DFT results

We ran GGA-PBEsol on the (010) surface of TiSn2 in Fddd (4.8 Å film) and found that its N(E) within ~0.2 eV of EF is 0.794 states/eV per atom. We ran r²SCAN on tetragonal CoV8(110) in I4/mmm (6.2 Å film) and found that its workfunction is 4.92 eV. We ran r²SCAN on the (11-20) surface of MgCd2S2Te in P3m1 (4.2 Å film) and found that its specific surface energy is 0.31 J m⁻². We ran vdW-DF on FeGeO3 clinopyroxene(001) (10.0 Å film) and found that its electron affinity χ is 4.57 eV. When a neutral W vacancy defect (VW) (site 1 of 3) in monoclinic NbSSe7W3 in Pm (24-atom cell) is calculated with rMS-RPBEl (remark: doubtful: the cell, or its vacuum, may be too small for this result), the N(E) within ~0.4 eV of EF is 0.173 states/eV per atom. When a sheet of CoS2O6F2 in P-3 (1 layer) is calculated with r2SCAN+rVV10, the electron effective mass is 7.05 m_e. When a neutral Pd vacancy in Pt2PdZn4 in I4/mmm (28-atom cell, from the pure elements) is calculated with r2SCAN+SOC, the defect formation enthalpy ΔHf is 0.79 eV. We ran GGA-PBEsol on tetragonal Mo2N3Ti2(100) in I4/mmm (8.4 Å film) and found that its specific surface energy is 1.88 J m⁻².